First-principles data

P_Si at the a-Ti₀.₅₀(Si,Ge)0.50/Si₀.₅Ge₀.₅ contact (sample 15, plane 1, site 1, neighbours: 3 Ge, 1 Si)
functional: a tunnelling model on HSE06 with spin–orbit coupling
log10 of the specific contact resistivity in Ω·cm²: -8.93

Sb for Si in plane 1 (site 1, with 2 Pt and 2 Si as neighbours) at a contact of amorphous Pt0.50Si0.50 on Si, sample 2
functional: a tunnelling model on HSE06 with spin–orbit coupling
log10 of the specific contact resistivity in Ω·cm²: -8.58

a-Ti₀.₅₀Si₀.₅₀/Si contact sample #6 with Si-site As in the film (site #10, neighbors 4 × Ti, 4 × Si)
functional: a tunnelling model on HSE06 with spin–orbit coupling
log10 of the specific contact resistivity in Ω·cm²: -9.21

In for Si in plane 4 (site 1, with 4 Si as neighbours) at a contact of amorphous Ti0.50Si0.50 on Si, sample 11
functional: a tunnelling model on r²SCAN (VASP, relaxed)
log10 of the specific contact resistivity in Ω·cm²: -9.22

C substituting for Ge in plane 2 (site 5, 3 Ge and 1 Si neighbors) at the a-Ti₀.₅₀(Si,Ge)0.50/Si₀.₅Ge₀.₅ interface, wide sample 9
functional: a tunnelling model on HSE06 with spin–orbit coupling
log10 of the specific contact resistivity in Ω·cm²: -8.51

substitutional sulfur impurity at the amorphous-Co₀.₅₀Si₀.₅₀-on-Si contact (sample 2, atomic plane 2, Si site 4, first shell of 1 Co and 4 Si)
functional: a tunnelling model on HSE06 with spin–orbit coupling
log10 of the specific contact resistivity in Ω·cm²: -9.27

silicon contacted by amorphous Pt₀.₅₀Si₀.₅₀ (sample 2) with P in place of Si at site 4 of plane 2 (4 neighboring Si atoms)
functional: a tunnelling model on HSE06 with spin–orbit coupling
log10 of the specific contact resistivity in Ω·cm²: -8.95

amorphous Ti₀.₅₀(Si,Ge)0.50 contact to Si₀.₅Ge₀.₅ with As replacing Ge at film site 6 (neighbors: 5 Ti + 2 Si, sample 6)
functional: a tunnelling model on HSE06 with spin–orbit coupling
log10 of the specific contact resistivity in Ω·cm²: -8.72

B for Si in the film (site 11, with 7 Ti and 2 Si as neighbours) at a contact of amorphous Ti0.50Si0.50 on Si, sample 7
functional: a tunnelling model on HSE06 with spin–orbit coupling
log10 of the specific contact resistivity in Ω·cm²: -8.51

silicon contacted by amorphous Ti₀.₅₀Si₀.₅₀ (sample 17) with P in place of Si at site 1 of plane 5 (4 neighboring Si atoms)
functional: a tunnelling model on HSE06 with spin–orbit coupling
log10 of the specific contact resistivity in Ω·cm²: -9.52

wide sample 3 of the a-Ti₀.₅₀(Si,Ge)0.50/Si₀.₅Ge₀.₅ contact stack with S in place of Ge in the film (site 3, coordination shell of 4 Ti and 3 Si)
functional: a tunnelling model on HSE06 with spin–orbit coupling
log10 of the specific contact resistivity in Ω·cm²: -8.85

wide sample 4 of the a-Ti₀.₅₀(Si,Ge)0.50/Si₀.₅Ge₀.₅ interface with the Ge atom at film site 6 replaced by Sb (coordination shell of 5 Ti, 1 Ge and 1 Si)
functional: a tunnelling model on HSE06 with spin–orbit coupling
log10 of the specific contact resistivity in Ω·cm²: -8.79

silicon contacted by amorphous Pt₀.₅₀Si₀.₅₀ (sample 2) with B in place of Si at site 4 of plane 2 (4 neighboring Si atoms)
functional: a tunnelling model on HSE06 with spin–orbit coupling
log10 of the specific contact resistivity in Ω·cm²: -9.28

substitutional antimony impurity at the amorphous-Ti₀.₅₀Si₀.₅₀-on-Si contact (sample 7, atomic plane 1, Si site 3, first shell of 4 Ti and 2 Si)
functional: a tunnelling model on HSE06 with spin–orbit coupling
log10 of the specific contact resistivity in Ω·cm²: -8.99

Sb in a void of the film (site 2, with 4 Zr and 5 Si as neighbours) at a contact of amorphous Zr0.50Si0.50 on Si, sample 2
functional: a tunnelling model on HSE06 with spin–orbit coupling
log10 of the specific contact resistivity in Ω·cm²: -8.90

substitutional gallium impurity at the amorphous-Ti₀.₅₀Si₀.₅₀-on-Si contact (sample 14, atomic plane 2, Si site 3, first shell of 2 Ti and 4 Si)
functional: a tunnelling model on HSE06 with spin–orbit coupling
log10 of the specific contact resistivity in Ω·cm²: -8.59

Se for Si in plane 1 (site 1, with 4 Si as neighbours) at a contact of amorphous Ti0.50Si0.50 on Si, sample 20
functional: a tunnelling model on HSE06 with spin–orbit coupling
log10 of the specific contact resistivity in Ω·cm²: -9.34

Ga_Si at the a-Ti₀.₃₃(Si,Ge)0.67/Si₀.₅Ge₀.₅ contact (sample 3, plane 1, site 1, neighbours: 1 Ge, 3 Si)
functional: a tunnelling model on HSE06 with spin–orbit coupling
log10 of the specific contact resistivity in Ω·cm²: -9.11